Calculated properties

## gas-phase conversion of Sc(OH)2Br to Sc(OH)3 via protonolysis by H2O with release of HBr
ωB97M-V//ωB97X-D3(BJ) results
remark: this method missed its lab check on transition metals' reaction enthalpies; a structure keeps a stray imaginary mode
reaction enthalpy at 298 K: 50.0 kJ/mol
Gibbs energy of reaction at 100 °C and 1 bar: 51.6 kJ/mol
Gibbs energy of reaction at 200 °C and 1 bar: 51.8 kJ/mol
Gibbs energy of reaction at 300 °C and 1 bar: 51.8 kJ/mol
Gibbs energy of reaction at 400 °C and 1 bar: 51.6 kJ/mol

## gas-phase conversion of SiF(NH2)3 to Si(NH2)4 via protonolysis by NH3 with release of HF
CCSD(T)//ωB97X-D3(BJ) results
reaction enthalpy at 298 K: 92.0 kJ/mol